Relaxed structures from a DFT study of N on As's site at the As core of the 90° Shockley partial in GaAs (F-43m)

They can include metastable forms and reference structures, such as a clean host or a free molecule. Learned potentials proposed many of the starting structures, and made any amorphous part.

The defect in the dipole's cell (As287Ga288N), relaxed in r2SCAN:
576
Lattice="19.6274 -19.6999 0.0151 21.968 19.6999 -0.0305 0 0 16.0337" pbc="T T T"
Ga 22.723 -15.995 0.009
As 15.681 -13.531 0.009
As 22.625 -13.538 0.007
Ga 18.004 -12.708 0.01
As 10.982 -10.255 0.02
As 17.974 -10.247 0.007
Ga 20.296 -9.431 0.004
As 20.334 -6.972 0.005
Ga 22.653 -6.15 0.001
Ga 29.513 -6.187 0.015
Ga 8.596 -6.114 0.017
Ga 15.708 -6.135 0.001
As 8.503 -3.657 0.017
As 15.84 -3.678 -0.003
Ga 3.802 -2.866 0.013
Ga 18.202 -2.866 0.003
As 18.538 -0.421 0.002
Ga 1.1 0.415 0.019
As 35.442 2.822 -0.002
As 21.143 2.871 -0.003
Ga 23.474 3.703 -0.006
Ga 37.755 3.71 -0.016
Ga 16.642 3.754 0
As 30.604 6.088 0.025
As 16.709 6.189 0.005
As 23.583 6.158 -0.002
Ga 19.003 6.991 -0.001
Ga 25.915 6.967 0.002
Ga 32.939 6.954 -0.003
As 19.021 9.438 0.002
As 25.949 9.43 -0.001
Ga 14.42 10.209 0.021
Ga 21.318 10.263 -0.006
Ga 28.274 10.258 0.01
As 21.275 12.718 -0.012
As 28.247 12.723 -0.006
Ga 16.676 13.468 -0.016
Ga 23.58 13.54 -0.013
As 23.463 15.996 -0.024
As 3.442 -0.415 0.075
Ga 7.908 0.402 0.057
Ga 30.588 3.596 0.072
As 14.396 12.645 0.065
Ga 31.854 -3.044 0.198
Ga 13.89 0.626 0.27
As 32.419 -0.651 0.715
Ga 11.644 0.616 1.302
As 34.711 -0.621 1.738
Ga 12.182 -6.046 1.944
As 12.248 -3.563 1.853
As 28.797 -0.489 1.943
Ga 24.335 0.417 1.932
As 10.969 2.939 1.893
Ga 8.701 7.014 1.945
As 16.979 -16.818 2.008
Ga 19.285 -15.986 2.014
As 19.17 -13.533 2.011
As 26.045 -13.505 1.988
Ga 14.474 -12.742 2.015
Ga 21.477 -12.715 2.009
As 14.47 -10.259 2.008
As 21.441 -10.26 2.007
As 28.303 -10.256 1.989
Ga 30.609 -9.499 1.998
Ga 9.819 -9.389 2.028
Ga 16.807 -9.429 2.013
Ga 23.742 -9.434 2.007
As 30.599 -7.074 2.007
As 16.848 -6.96 2.018
As 23.774 -6.983 2.005
As 9.831 -6.896 2.016
Ga 26.079 -6.183 1.998
Ga 19.188 -6.15 2.011
As 5.018 -3.671 2.026
As 19.337 -3.69 2.01
As 26.178 -3.726 1.995
Ga 35.09 -3.04 2.001
Ga 21.684 -2.862 1.987
Ga 28.476 -2.943 1.971
Ga 14.695 -2.801 1.983
As 21.983 -0.412 1.983
Ga 17.506 0.414 2.034
Ga 39.263 0.428 1.967
As 4.237 2.871 1.998
As 17.717 2.871 2.006
As 24.643 2.863 1.985
Ga 27.019 3.645 1.99
Ga 34.156 3.573 2.005
Ga 20.021 3.698 2.006
Ga 6.491 3.754 1.959
Ga 13.207 3.839 1.962
As 27.095 6.119 1.996
As 34.103 6.074 1.993
As 20.127 6.153 2.005
As 13.259 6.262 1.99
Ga 29.441 6.934 2.036
Ga 15.569 6.989 2.008
Ga 22.436 6.983 2.004
As 15.573 9.424 2.021
As 22.47 9.442 2.002
As 29.466 9.424 2.012
Ga 17.863 10.244 2.004
Ga 24.787 10.263 2.003
As 17.822 12.692 2.001
As 24.758 12.726 1.996
Ga 20.107 13.524 1.992
Ga 27.077 13.567 2.001
As 19.977 15.977 1.969
Ga 22.263 16.813 1.973
As 21.949 19.271 1.982
Ga 32.885 -6.308 2.115
Ga 7.341 -2.791 2.064
As 15.213 -0.388 2.063
Ga 4.644 0.422 2.064
As 31.711 2.763 2.132
As 32.841 -3.88 2.229
As 7.028 -0.337 2.202
Ga 31.038 0.388 2.445
As 11.755 -0.354 3.633
Ga 11.195 -2.745 3.912
As 38.068 -0.431 3.911
Ga 27.657 0.388 3.906
Ga 35.687 0.413 3.875
Ga 9.857 3.805 3.923
As 9.844 6.237 3.942
As 20.437 -16.825 4.016
Ga 22.73 -15.996 4.02
As 15.678 -13.542 4.014
As 22.618 -13.545 4.014
Ga 18.002 -12.717 4.014
Ga 24.909 -12.722 4.007
As 10.985 -10.261 4.026
As 17.974 -10.257 4.013
As 24.865 -10.276 4.009
Ga 27.16 -9.478 3.999
Ga 13.309 -9.383 4.005
Ga 20.294 -9.439 4.011
As 20.335 -6.982 4.011
As 27.159 -7.046 4.007
As 13.33 -6.894 3.983
Ga 29.464 -6.327 4.012
Ga 22.65 -6.155 4.009
Ga 15.69 -6.103 4.021
Ga 8.673 -6.001 4.026
As 29.45 -3.915 4.006
As 36.221 -3.769 4.029
As 22.779 -3.7 4.005
As 15.801 -3.637 4.031
As 8.699 -3.492 4.03
Ga 3.77 -2.88 4.017
Ga 25.092 -2.878 4.001
Ga 18.194 -2.848 4.019
As 3.437 -0.424 4.016
As 25.357 -0.428 3.975
Ga 1.12 0.418 3.993
Ga 14.052 0.411 4.047
Ga 20.885 0.415 4.025
As 28.158 2.812 4.026
As 14.277 2.89 3.957
As 21.161 2.867 4.004
As 35.415 2.856 3.993
As 7.573 3 3.989
Ga 16.577 3.688 4.002
Ga 23.495 3.693 3.998
Ga 37.754 3.699 3.976
As 16.675 6.143 4.011
As 23.6 6.155 4.001
Ga 32.944 6.945 4.007
Ga 12.132 7.026 4.002
Ga 18.975 6.964 4.006
Ga 25.935 6.965 4.005
As 19.002 9.417 4.006
As 25.973 9.441 4.001
As 12.122 9.452 4.009
Ga 14.433 10.193 4.037
Ga 21.302 10.25 4.004
Ga 28.302 10.294 4.009
As 21.263 12.706 3.998
As 28.306 12.781 3.998
Ga 16.682 13.481 4.017
Ga 23.566 13.529 3.995
As 23.436 15.984 3.984
Ga 18.837 16.815 3.977
As 18.535 -0.404 4.077
Ga 30.576 3.605 4.129
As 30.6 6.092 4.071
As 14.418 12.621 4.078
Ga 31.662 -3.052 4.233
Ga 8.068 0.61 4.289
As 31.16 -0.647 4.765
Ga 10.307 0.604 5.328
As 28.865 -0.636 5.772
As 34.774 -0.482 5.925
Ga 39.243 0.418 5.926
As 10.938 2.93 5.906
As 16.958 -16.825 6.015
Ga 19.272 -15.997 6.019
As 19.162 -13.541 6.021
As 26.043 -13.503 6.025
Ga 14.512 -12.699 6.018
Ga 21.471 -12.723 6.02
As 21.433 -10.267 6.019
As 28.306 -10.257 6.004
As 14.489 -10.231 6.006
Ga 30.605 -9.476 6.033
Ga 9.819 -9.393 6.029
Ga 16.822 -9.419 6.016
Ga 23.734 -9.444 6.011
As 16.863 -6.959 6.011
As 23.76 -6.995 6.016
As 30.599 -7.048 6.038
As 9.83 -6.901 6.028
Ga 26.066 -6.21 6.018
Ga 19.2 -6.149 6.016
Ga 12.178 -6.048 6.006
As 26.139 -3.764 6.021
As 4.992 -3.701 6.012
As 19.349 -3.694 6.018
As 12.235 -3.56 6.004
Ga 28.432 -3.034 6.035
Ga 21.696 -2.867 6.028
Ga 35.065 -2.946 6.02
Ga 7.302 -2.81 6.012
As 22.003 -0.419 6.024
Ga 24.322 0.427 6.006
As 4.233 2.876 6.013
As 17.695 2.868 6.01
As 24.629 2.872 6.014
Ga 13.225 3.732 5.975
Ga 20.014 3.686 6.003
Ga 26.992 3.663 6.019
Ga 34.236 3.69 6.037
Ga 6.498 3.757 6.018
As 20.121 6.146 6.007
As 27.086 6.132 6.021
As 13.245 6.187 6.002
As 34.157 6.153 6.01
Ga 8.706 7.005 5.964
Ga 15.549 6.962 6.019
Ga 22.434 6.972 6.003
Ga 29.424 6.964 6.05
As 15.566 9.403 6.041
As 22.467 9.431 6.004
As 29.459 9.443 6.022
Ga 17.86 10.224 6.014
Ga 24.784 10.25 6.002
As 17.829 12.671 6.013
As 24.748 12.711 5.997
Ga 20.108 13.529 6.002
Ga 27.064 13.544 5.995
As 19.98 15.986 5.995
Ga 22.269 16.822 5.992
As 21.968 19.284 5.964
Ga 32.894 -6.294 6.09
Ga 14.65 -2.774 6.053
As 6.747 -0.4 6.095
Ga 4.466 0.413 6.054
Ga 17.329 0.422 6.071
As 32.854 -3.861 6.165
As 14.934 -0.322 6.195
As 31.91 2.82 6.15
Ga 32.549 0.439 6.457
As 10.198 -0.384 7.637
Ga 10.816 -2.771 7.911
Ga 27.932 0.344 7.942
Ga 35.926 0.388 7.881
Ga 9.873 3.78 7.927
As 20.431 -16.825 8.026
Ga 22.723 -15.995 8.026
As 15.683 -13.529 8.027
As 22.625 -13.538 8.024
Ga 18.006 -12.706 8.028
Ga 24.907 -12.676 8.016
As 10.982 -10.253 8.037
As 17.976 -10.245 8.026
As 24.88 -10.233 8.017
Ga 13.317 -9.413 8.014
Ga 20.298 -9.43 8.025
Ga 27.181 -9.426 8.005
As 20.336 -6.97 8.026
As 27.208 -6.982 8.025
As 13.358 -6.939 7.99
Ga 29.517 -6.191 8.038
Ga 8.596 -6.115 8.033
Ga 15.708 -6.134 8.016
Ga 22.656 -6.148 8.025
As 36.178 -3.79 8.032
As 8.503 -3.657 8.032
As 15.84 -3.678 8.011
As 22.826 -3.69 8.044
Ga 3.803 -2.866 8.03
Ga 18.202 -2.866 8.016
As 18.538 -0.421 8.017
As 25.527 -0.428 7.953
As 38.219 -0.438 7.965
Ga 1.1 0.415 8.037
Ga 20.859 0.422 8.001
As 28.201 2.802 8.008
As 35.446 2.825 8.02
As 7.63 2.885 8
As 21.143 2.871 8.012
As 14.357 3.01 8.007
Ga 23.474 3.703 8.011
Ga 37.758 3.712 8.004
Ga 16.641 3.753 8.016
As 30.604 6.094 8.048
As 9.838 6.217 7.965
As 16.709 6.188 8.022
As 23.583 6.158 8.014
Ga 12.126 7.019 8.007
Ga 19.003 6.991 8.014
Ga 25.915 6.967 8.018
Ga 32.94 6.957 8.016
As 19.021 9.437 8.018
As 25.949 9.43 8.013
As 12.109 9.461 8.036
Ga 14.42 10.209 8.046
Ga 21.318 10.263 8.009
Ga 28.274 10.258 8.025
As 21.276 12.718 8.006
As 28.246 12.724 8.009
Ga 16.677 13.469 8.011
Ga 23.58 13.54 8.003
As 23.464 15.997 7.994
Ga 18.813 16.795 8.007
As 29.549 -3.744 8.136
Ga 25.169 -2.868 8.055
As 3.442 -0.415 8.095
Ga 7.907 0.402 8.075
Ga 30.59 3.605 8.107
As 14.396 12.645 8.085
Ga 31.86 -3.03 8.224
Ga 13.889 0.625 8.285
As 32.419 -0.635 8.733
Ga 11.644 0.614 9.319
As 34.707 -0.613 9.755
As 12.245 -3.564 9.868
As 10.97 2.937 9.911
As 16.984 -16.815 10.027
Ga 19.289 -15.983 10.032
As 19.174 -13.53 10.03
As 26.049 -13.495 10.006
Ga 14.474 -12.742 10.032
Ga 21.481 -12.711 10.027
As 14.469 -10.259 10.025
As 21.447 -10.257 10.027
As 28.305 -10.238 10.008
Ga 9.818 -9.389 10.046
Ga 16.805 -9.429 10.031
Ga 23.75 -9.43 10.027
As 16.844 -6.961 10.035
As 23.775 -6.981 10.027
As 9.83 -6.896 10.032
Ga 26.076 -6.177 10.034
Ga 19.183 -6.15 10.028
Ga 12.181 -6.047 9.96
As 5.021 -3.67 10.042
As 19.318 -3.69 10.032
Ga 21.656 -2.858 10.018
Ga 14.691 -2.803 9.995
As 28.825 -0.588 10.021
As 21.975 -0.409 10.002
Ga 17.503 0.413 10.048
Ga 24.329 0.422 9.956
Ga 39.267 0.431 9.987
As 4.24 2.877 10.015
As 17.717 2.871 10.021
As 24.638 2.868 10.005
Ga 34.157 3.573 10.025
Ga 20.019 3.699 10.02
Ga 27.013 3.657 10.016
Ga 6.494 3.762 9.978
Ga 13.209 3.831 9.985
As 27.091 6.128 10.016
As 34.102 6.074 10.011
As 20.128 6.154 10.019
As 13.266 6.253 10.019
Ga 8.705 7.026 9.966
Ga 15.573 6.988 10.027
Ga 22.436 6.985 10.018
As 15.578 9.423 10.042
As 22.471 9.443 10.016
As 29.464 9.428 10.03
Ga 17.868 10.24 10.023
Ga 24.787 10.267 10.017
As 17.826 12.687 10.022
As 24.76 12.729 10.011
Ga 20.11 13.522 10.012
Ga 27.078 13.568 10.017
As 19.991 15.976 9.999
Ga 22.273 16.816 9.996
As 21.953 19.274 10.003
Ga 30.587 -9.427 10.059
As 30.56 -6.972 10.091
Ga 32.875 -6.299 10.122
As 26.266 -3.734 10.082
Ga 35.036 -3.03 10.063
Ga 7.343 -2.79 10.08
As 15.212 -0.392 10.076
Ga 4.646 0.426 10.082
Ga 29.438 6.939 10.056
As 7.029 -0.336 10.219
As 31.713 2.757 10.157
As 32.76 -3.877 10.287
Ga 28.639 -3.106 10.356
Ga 31.034 0.38 10.476
As 11.756 -0.356 11.65
Ga 11.195 -2.746 11.929
As 38.065 -0.428 11.928
Ga 27.651 0.39 11.908
Ga 35.682 0.417 11.889
Ga 9.858 3.808 11.94
As 20.447 -16.816 12.034
Ga 22.741 -15.981 12.037
As 15.678 -13.542 12.031
As 22.636 -13.525 12.031
Ga 18.002 -12.716 12.031
Ga 24.929 -12.688 12.025
As 10.983 -10.263 12.043
As 17.974 -10.257 12.03
As 24.905 -10.229 12.026
Ga 13.306 -9.386 12.022
Ga 20.294 -9.44 12.028
Ga 27.211 -9.405 12.017
As 20.33 -6.983 12.028
As 13.327 -6.896 12
As 27.237 -6.945 12.027
Ga 22.642 -6.155 12.025
Ga 15.685 -6.105 12.038
Ga 8.674 -6 12.043
Ga 29.469 -5.906 12.039
As 36.216 -3.774 12.046
As 22.764 -3.701 12.021
As 15.786 -3.638 12.047
As 8.7 -3.492 12.047
Ga 3.778 -2.877 12.035
Ga 25.076 -2.892 12.017
Ga 18.172 -2.847 12.035
As 3.44 -0.421 12.034
As 25.35 -0.434 11.989
Ga 1.125 0.426 12.011
Ga 20.875 0.421 12.04
As 28.15 2.813 12.041
As 14.283 2.879 11.973
As 21.155 2.872 12.02
As 35.418 2.858 12.011
As 7.575 3.003 12.005
Ga 16.58 3.686 12.018
Ga 23.487 3.701 12.013
Ga 37.757 3.701 11.994
As 16.68 6.141 12.028
As 9.845 6.241 11.959
As 23.597 6.162 12.017
Ga 32.941 6.942 12.024
Ga 12.131 7.035 12.019
Ga 18.98 6.961 12.022
Ga 25.929 6.98 12.018
As 19.009 9.414 12.023
As 12.123 9.467 12.026
As 25.971 9.451 12.017
Ga 21.307 10.248 12.021
Ga 28.302 10.298 12.026
As 21.268 12.704 12.015
As 28.307 12.784 12.015
Ga 16.676 13.475 12.032
Ga 23.57 13.53 12.012
As 23.447 15.985 12.002
Ga 18.832 16.819 11.993
N 29.488 -3.871 12.054
As 18.527 -0.403 12.092
Ga 14.054 0.403 12.064
Ga 30.568 3.603 12.144
As 30.597 6.09 12.088
Ga 14.437 10.204 12.053
As 14.408 12.63 12.092
Ga 31.355 -3.181 12.228
Ga 8.069 0.612 12.305
As 31.121 -0.715 12.766
Ga 10.309 0.604 13.344
Ga 28.561 -3.165 13.709
As 28.838 -0.706 13.733
As 34.766 -0.483 13.935
Ga 39.243 0.419 13.942
As 10.94 2.929 13.921
As 16.961 -16.824 14.031
Ga 19.274 -15.995 14.036
As 19.164 -13.539 14.037
As 26.048 -13.493 14.041
Ga 14.505 -12.706 14.035
Ga 21.473 -12.721 14.036
As 21.437 -10.266 14.033
As 14.485 -10.237 14.022
As 28.31 -10.241 14.019
Ga 9.819 -9.393 14.046
Ga 16.818 -9.423 14.032
Ga 23.739 -9.443 14.025
Ga 30.586 -9.408 14.01
As 16.857 -6.962 14.027
As 23.756 -6.997 14.028
As 30.569 -6.953 13.999
As 9.829 -6.901 14.045
Ga 19.192 -6.151 14.031
Ga 26.057 -6.213 14.019
Ga 12.177 -6.049 14.024
As 26.214 -3.78 13.973
As 4.996 -3.7 14.031
As 19.328 -3.695 14.028
As 12.232 -3.561 14.023
Ga 21.665 -2.864 14.029
Ga 35.001 -2.947 13.991
Ga 7.304 -2.81 14.03
As 21.991 -0.417 14.035
Ga 24.308 0.434 14.008
As 4.237 2.882 14.03
As 17.696 2.867 14.029
As 24.621 2.878 14.025
Ga 13.229 3.725 13.986
Ga 20.013 3.687 14.022
Ga 26.979 3.685 14.017
Ga 34.223 3.674 14.05
Ga 6.501 3.764 14.034
As 20.122 6.147 14.026
As 27.081 6.148 14.031
As 34.15 6.141 14.026
As 13.252 6.177 14.005
Ga 8.711 7.016 13.977
Ga 15.552 6.963 14.033
Ga 22.434 6.973 14.022
As 22.468 9.432 14.023
As 29.458 9.445 14.039
Ga 17.865 10.22 14.028
Ga 24.784 10.252 14.021
As 17.832 12.666 14.024
As 24.75 12.712 14.015
Ga 20.11 13.528 14.016
Ga 27.066 13.545 14.013
As 19.989 15.986 14.001
Ga 22.275 16.825 14.004
As 21.968 19.287 13.979
Ga 32.888 -6.285 14.114
As 32.769 -3.859 14.124
Ga 14.647 -2.775 14.074
As 6.749 -0.399 14.111
Ga 4.469 0.417 14.071
Ga 17.328 0.422 14.089
Ga 29.423 6.966 14.065
As 15.57 9.404 14.053
As 14.933 -0.324 14.215
As 31.899 2.784 14.152
Ga 32.528 0.389 14.457
As 10.199 -0.383 15.654
Ga 10.817 -2.771 15.93
As 25.51 -0.429 15.949
Ga 27.9 0.366 15.894
Ga 35.917 0.385 15.896
Ga 9.873 3.78 15.94
As 20.431 -16.825 16.042
Ga 24.907 -12.676 16.034
As 24.88 -10.234 16.034
Ga 13.316 -9.414 16.031
Ga 27.182 -9.429 16.025
As 27.207 -6.985 16.029
As 13.358 -6.94 16.007
As 36.172 -3.793 15.989
As 22.821 -3.692 16.013
As 29.546 -3.739 15.95
Ga 25.162 -2.873 15.992
As 38.213 -0.438 15.977
Ga 20.859 0.422 16.018
As 28.193 2.816 15.985
As 7.63 2.885 16.014
As 14.358 3.01 16.023
As 9.839 6.216 15.976
Ga 12.127 7.016 15.995
As 12.111 9.458 15.993
Ga 18.806 16.795 15.995
